Simulation summary

ZrSb, thin (001)-oriented layer, about 8 Å thick, with arsenic in place of the outermost antimony by PBEsol → mean distance to the nearest neighbour 2.805 Å, height between the outermost atoms 6.584 Å, distance from a replaced site to the nearest atom of the rest of the film 2.719 Å
WCrSi4 (C2/m, No. 12), (100) surface plane, 3.8 Å thick by PBEsol (remark: doubtful) → mean distance to the nearest neighbour 2.459 Å, distance between the film's outermost nuclei 2.425 Å, shortest distance between two atoms 2.425 Å
BiP (R3m), (11-20) surface, 6.1 Å film by PBEsol → mean distance to the nearest neighbour 2.585 Å, distance between the film's outermost nuclei 3.833 Å, shortest distance between two atoms 2.476 Å
NaMoO2 (R-3m, No. 166), (11-20) surface plane, 8.5 Å thick by PBEsol → mean distance to the nearest neighbour 2.100 Å, distance between the film's outermost nuclei 7.848 Å, shortest distance between two atoms 1.969 Å
Cr2CN (P-3m1, No. 164), (0001) surface plane, 8.1 Å thick by PBE → mean distance to the nearest neighbour 1.904 Å, distance between the film's outermost nuclei 6.120 Å, shortest distance between two atoms 1.876 Å
zinc-blende CdSe (F-43m), (110) surface, 11.0 Å film by PBE → mean distance to the nearest neighbour 2.643 Å, distance between the film's outermost nuclei 9.127 Å, shortest distance between two atoms 2.614 Å
Be3CdS2Te2 (R3m, No. 160), (11-20) surface plane, 3.9 Å thick by PBE → mean distance to the nearest neighbour 2.200 Å, distance between the film's outermost nuclei 2.591 Å, shortest distance between two atoms 2.004 Å
GaAl3Sb4 (R3m), (11-20) surface, 4.4 Å film by PBE → mean distance to the nearest neighbour 2.644 Å, distance between the film's outermost nuclei 2.789 Å, shortest distance between two atoms 2.642 Å
sodium iron arsenide (P4/nmm, No. 129), (100) surface plane, 3.9 Å thick by PBE → mean distance to the nearest neighbour 2.567 Å, distance between the film's outermost nuclei 2.442 Å, shortest distance between two atoms 2.369 Å
WPSb (Cmc2_1, No. 36), (010) surface plane, 12.1 Å thick by PBEsol → mean distance to the nearest neighbour 2.468 Å, distance between the film's outermost nuclei 11.44 Å, shortest distance between two atoms 2.355 Å
TaMo (Cmmm, No. 65), (100) surface plane, 11.2 Å thick by PBEsol → mean distance to the nearest neighbour 2.677 Å, distance between the film's outermost nuclei 9.469 Å, shortest distance between two atoms 2.607 Å
MnGa, (110) film, about 9 Å thick ({100} on the underlying cubic axes), with Al for the outermost Ga by LDA → mean distance to the nearest neighbour 2.525 Å, height between the outermost atoms 7.720 Å, distance from a replaced site to the nearest atom of the rest of the film 2.570 Å